| Crystal | Case | Method | Remark | Transition level above valence band of Ge (+2/+1) [eV] | Transition level above valence band of Ge (+2/0) [eV] | Transition level above valence band of Ge (+1/0) [eV] |
|---|---|---|---|---|---|---|
| a regular Ge-Ge bond with added 2 F near the interface of GeO2 on Ge(001) | 1.1 Å into the Ge from interface 1 | r²SCAN | one site in one model; one charge is only metastable; includes a wider rearrangement of the stack; the same calculation in HSE06 missed its lab check | -0.30 | -0.77 | -1.25 |